r2SCAN+rVV10 gives rhombohedral Mn2CrHf2N5 (R3m, #160) a site magnetic moment (max.) of 4.01 μ_B, a spontaneous magnetization of 0.00 T and an E(lowest non-FM order) − E(FM) of -115.5 meV per magnetic atom.
r2SCAN predicts that rhombohedral K3Mn2O8 (R-3m, #166) (remark: the magnetic order is undecided) has a site magnetic moment (max.) of 0.42 μ_B, a spontaneous magnetization of 0.06 T and an E(lowest non-FM order) − E(FM) of 3 meV per magnetic atom.
r2SCAN+rVV10 gives trigonal Mn2TlAsTe (P3m1, #156) a site magnetic moment (max.) of 4.17 μ_B, a spontaneous magnetization of 0.00 T and an E(lowest non-FM order) − E(FM) of -270 meV per magnetic atom.
r2SCAN+U predicts that orthorhombic CoFeVO4 (Imma, #74) has a site magnetic moment (max.) of 3.72 μ_B, a spontaneous magnetization of 0.00 T and an E(lowest non-FM order) − E(FM) of -150 meV per magnetic atom.